cubic SrTiO₃ by DFT (PBE) => electron band mass 0.58 m_0; vs observed: electron mass 1.3 m_e (density-of-states, degenerate n-type, Schottky barrier tunnelling)